## orthorhombic AlTaO4 [#65]
r2SCAN meta-GGA results
self-trapping energy of the electron polaron: 0.50 eV
separation between the self-trapped electron level and the bottom of the conduction band: 1.57 eV

## orthorhombic WTeO6 [#74]
r2SCAN+U results
compression modulus: 135 GPa

## La16FeIr7O48 [P-1]
r2SCAN meta-GGA results
rigidity modulus: 37 GPa
elastic modulus (E): 98 GPa

## Ru2GaP [P21]
r2SCAN+rVV10 results
mean atomic volume: 14 A^3/atom

## monoclinic CuGa2O2(PO4) [#15], (11-1) surface
r2SCAN meta-GGA results
specific surface energy: 0.7 J/m²

## CuMgSe4O10 [P-1]
r2SCAN+U+rVV10 results
ρ_calc: 4.32 g/cm3
formation energy with respect to competing phases: 22 meV per atom

## orthorhombic SiTe2 [#43]
HSE06 hybrid DFT results
calculated band gap E_g: 1.8 eV

## rhombohedral Na3LiMo6Se8 [#148]
r2SCAN meta-GGA results
net spin moment: 0.0 μB per atom

## orthorhombic Sr3AcAl8 [#51], N at an interstitial site (N_i)
r2SCAN meta-GGA results
binding energy E_b of one inserted N atom: 1.85 eV
relaxation volume Ω_rel of an interstitial nitrogen atom: 8.8 Å^3
net spin moment change of the simulation cell after inserting one nitrogen atom: -1.44 Bohr magnetons

## orthorhombic CdBeS2 [#33]
r2SCAN meta-GGA results
formation energy per atom: -1.0 eV per atom

## monoclinic Cs2KB6O10Br [#8]
HSE06 hybrid DFT results
calculated minimum direct band gap: 6.51 eV
calculated band gap with SOC: 6.37 eV

## tetragonal Ta3W4C3 [#129]
r2SCAN meta-GGA results
net spin moment: 0.0 μB per atom